DFT results

Mo segregant at the N-terminated Cu(111)/TiN(111) coincidence interface, 1 solute per 0.66 nm², 4:3 surface unit cell match, twist angle 30°, TiN strain -2.4% and -2.4% / DFT-r2SCAN (remark: not checked against measurements; an idealized interface, with no sites tried inside the TiN; the two sides sheared, so it depends on the coverage) / ΔE<sub>seg</sub> (free surface) for a solute moving from a bulk Cu substitutional site onto the TiN fracture surface, negative if bound -2.68 eV
Ge at the coincidence-site-lattice (CSL) interface of Cu(111) and trigonal Ta<sub>2</sub>N(0001) with Ta termination, 1 solute per 0.72 nm², 13:9 surface unit cell match, twist angle 13.9°, Ta<sub>2</sub>N strain -1.2% and -1.2% / DFT-r2SCAN (remark: not checked against measurements; an idealized interface, with no sites tried inside the Ta2N; the conductor would break within itself first) / ΔE<sub>seg</sub> (free surface) for a solute moving from a bulk Cu substitutional site onto the Ta<sub>2</sub>N fracture surface, negative if bound -0.98 eV
Sb at the Σ5 (001) twist grain boundary in fcc Cu, one solute atom per 0.64 nm² / DFT-r2SCAN (remark: not checked against measurements) / free-surface segregation energy, ΔE<sub>seg</sub>^FS, relative to substitutional solute in bulk Cu, for the lowest-energy site on either fracture surface (negative = segregation favored) -1.99 eV
Sn at the coincidence-site interface formed by joining Cu(111) to W(110), 1.11 nm² of interface per solute atom, supercell with 10:8 surface cells, rotation angle 5.3°, in-plane strains in W of -0.3% and -2.3% / DFT-r2SCAN (remark: not checked against measurements; an idealized interface, with no sites tried inside the W; the conductor would break within itself first) / ΔE<sub>seg</sub> (free surface) for a solute moving from a bulk Cu substitutional site onto the Cu fracture surface, negative if bound -1.52 eV